Calculated properties

formula, space group, system, functional, remark, result
sinoite (Si2N2O), -, "vacancy on the O sublattice (V(O)), charge +1, spin 1/2, about Cs symmetry, nucleus: O with 2 Si at 1.62 to 1.63 Å, 3.68 Å from the atom with the most spin, mean of 2 alike", DD-PBE0 on HSE06 geometries, this charge is never the stable one, isotropic ¹⁷O hyperfine coupling a -2.97 MHz; axial ¹⁷O hyperfine coupling b (A∥ = a + 2b) -0.39 MHz; quadrupole coupling eQVzz/h of ¹⁷O -5.44 MHz; net spin on the atom (in its Voronoi cell) 0.002 electrons
monoclinic HfO2, P21/c, "interstitial Ta, charge -2, spin 1/2, about C1 symmetry, nucleus: O with 4 Hf at 2.16 to 2.25 Å, 3.06 Å from the atom with the most spin", DD-PBE0 on HSE06 geometries, this charge is never the stable one, isotropic ¹⁷O hyperfine coupling a -52.8 MHz; axial ¹⁷O hyperfine coupling b (A∥ = a + 2b) -8.34 MHz; quadrupole coupling eQVzz/h of ¹⁷O -0.70 MHz; net spin on the atom (in its Voronoi cell) 0.092 electrons
α-Al2O3, R-3c, "La dopant on an Al site (La(Al)), charge +1, spin 1/2, about C1 symmetry, nucleus: O with 4 Al at 1.86 to 1.98 Å, 2.59 Å from the atom with the most spin", HSE06, -, isotropic ¹⁷O hyperfine coupling a -3.03 MHz; axial ¹⁷O hyperfine coupling b (A∥ = a + 2b) -4.41 MHz; quadrupole coupling eQVzz/h of ¹⁷O 2.20 MHz; field-gradient asymmetry η 0.54; net spin on the atom (in its Voronoi cell) 0.023 electrons; net s spin on the atom (in its PAW sphere) 0.001 electrons
monoclinic ZrO2, P2_1/c, "Cl dopant on an O site (Cl(O)), charge 0, spin 1/2, on the O site with 3 Zr at a mean 2.09 Å, about C1 symmetry, nucleus: O with 4 Zr at 2.15 to 2.28 Å, 3.77 Å from the atom with the most spin", HSE06, -, isotropic ¹⁷O hyperfine coupling a -0.64 MHz; axial ¹⁷O hyperfine coupling b (A∥ = a + 2b) -2.35 MHz; quadrupole coupling eQVzz/h of ¹⁷O -0.49 MHz; field-gradient asymmetry η 0.81; net spin on the atom (in its Voronoi cell) 0.023 electrons; net p spin on the atom (in its PAW sphere) 0.008 electrons
HfSiO4, I41/amd, "vacancy of O, charge -3, spin 1/2, about Cs symmetry, nucleus: O with 1 Si at 1.77 Å and 2 Hf at 2.09 to 2.20 Å, 3.76 Å from the atom with the most spin", HSE06, the state is in doubt, isotropic ¹⁷O hyperfine coupling a 2.19 MHz; axial ¹⁷O hyperfine coupling b (A∥ = a + 2b) -1.56 MHz; quadrupole coupling eQVzz/h of ¹⁷O -2.97 MHz; field-gradient asymmetry η 0.40; net spin on the atom (in its Voronoi cell) 0.016 electrons; net p spin on the atom (in its PAW sphere) 0.004 electrons
monoclinic Ga2O3, -, "Ni dopant on a Ga site (Ni(Ga)), charge -1, spin 1, on the Ga site with 6 O at a mean 2.00 Å, about Cs symmetry, nucleus: O with 2 Ga at 1.80 to 1.90 Å and 1 Ni at 2.03 Å, 2.03 Å from the atom with the most spin, mean of 2 alike", DD-PBE0 on HSE06 geometries, -, isotropic ¹⁷O hyperfine coupling a -22.8 MHz; axial ¹⁷O hyperfine coupling b (A∥ = a + 2b) -4.46 MHz; quadrupole coupling eQVzz/h of ¹⁷O 4.62 MHz; net spin on the atom (in its Voronoi cell) 0.041 electrons
α-quartz SiO2, P3_221, "Al dopant on a Si site complexed with an As dopant on a Si site (Al(Si)–As(Si)), charge +1, spin 1/2, about C1 symmetry, nucleus: O with 1 Si at 1.68 Å and 1 Al at 1.81 Å, with the most spin", DD-PBE0 on HSE06 geometries, "HSE06, which gave the structure, may spread the hole too far", isotropic ¹⁷O hyperfine coupling a -61.6 MHz; axial ¹⁷O hyperfine coupling b (A∥ = a + 2b) -131 MHz; quadrupole coupling eQVzz/h of ¹⁷O -14.6 MHz; net spin on the atom (in its Voronoi cell) 0.864 electrons
bixbyite In2O3, Ia-3, "Sc on In's site, charge +1, spin 1/2, on the In site with 6 O at a mean 2.19 Å, about C1 symmetry, nucleus: O with 1 Sc at 2.19 Å and 3 In at 2.21 to 2.52 Å, with the most spin", HSE06, -, isotropic ¹⁷O hyperfine coupling a -41.0 MHz; axial ¹⁷O hyperfine coupling b (A∥ = a + 2b) -111 MHz; quadrupole coupling eQVzz/h of ¹⁷O -12.7 MHz; field-gradient asymmetry η 0.09; net spin on the atom (in its Voronoi cell) 0.734 electrons; net s spin on the atom (in its PAW sphere) 0.011 electrons
InGaZnO4, P2/m, "antisite Zn on the In sublattice (Zn(In)), Ga and Zn ordered in rows, charge 0, spin 1/2, on the In site with 6 O at a mean 2.19 Å, about C2h symmetry, nucleus: O with 2 Zn at 2.00 to 2.04 Å and 2 In at 2.18 Å, with the most spin, mean of 4 alike", DD-PBE0 on HSE06 geometries, -, isotropic ¹⁷O hyperfine coupling a -23.5 MHz; axial ¹⁷O hyperfine coupling b (A∥ = a + 2b) -31.9 MHz; quadrupole coupling eQVzz/h of ¹⁷O -3.76 MHz; net spin on the atom (in its Voronoi cell) 0.196 electrons
rutile (TiO2), -, "Ga dopant on a Ti site (Ga(Ti)), charge 0, spin 1/2, about C1 symmetry, nucleus: O with 3 Ti at 1.92 to 2.01 Å, 2.74 Å from the atom with the most spin, mean of 2 alike", PBEsol on HSE06 geometries, -, isotropic ¹⁷O hyperfine coupling a -2.12 MHz; axial ¹⁷O hyperfine coupling b (A∥ = a + 2b) -5.18 MHz; quadrupole coupling eQVzz/h of ¹⁷O 0.99 MHz; net spin on the atom (in its Voronoi cell) 0.032 electrons
ZnO, -, "vacancy on the Zn sublattice complexed with the H interstitial (V(Zn)–H(i)), charge +1, spin 1, about Cs symmetry, nucleus: O with 4 Zn at 1.95 to 1.98 Å, 3.04 Å from the atom with the most spin, mean of 2 alike", DD-PBE0 on HSE06 geometries, -, isotropic ¹⁷O hyperfine coupling a -1.76 MHz; axial ¹⁷O hyperfine coupling b (A∥ = a + 2b) -3.16 MHz; quadrupole coupling eQVzz/h of ¹⁷O -0.71 MHz; net spin on the atom (in its Voronoi cell) 0.034 electrons
hexagonal La2O3, P-3m1, "interstitial H next to interstitial H, charge -1, spin 1/2, about C2 symmetry, nucleus: O with 4 La at 2.36 to 2.45 Å and 1 H at 2.46 Å, 2.46 Å from the atom with the most spin, mean of 2 alike", DD-PBE0 on HSE06 geometries, this charge is never the stable one, isotropic ¹⁷O hyperfine coupling a -11.7 MHz; axial ¹⁷O hyperfine coupling b (A∥ = a + 2b) -9.73 MHz; quadrupole coupling eQVzz/h of ¹⁷O -0.55 MHz; net spin on the atom (in its Voronoi cell) 0.054 electrons